Calculated properties

| Crystal | Symmetry | Case | Method | Remark | Result |
|---|---|---|---|---|---|
| triclinic AlCdZnNaSe3S | No. 1 | - | DFT-r2SCAN | - | ⟨ε∞⟩ 5.165; directionally averaged long-wavelength refractive index 2.273 |
| orthorhombic MgCa2AsSb | No. 36 | under 6 GPa | DFT-r2SCAN | doubtful | ⟨ε∞⟩ 8.806; directionally averaged long-wavelength refractive index 2.967 |
| hexagonal YSF | No. 187 | - | HLE16 | - | ⟨ε∞⟩ 5.293; directionally averaged long-wavelength refractive index 2.301; optical birefringence (extraordinary minus ordinary) 0.082 |
| trigonal ZnHg2Mg3S6 | No. 156 | - | DFT-PBEsol | doubtful | ⟨ε∞⟩ 6.294; directionally averaged long-wavelength refractive index 2.509 |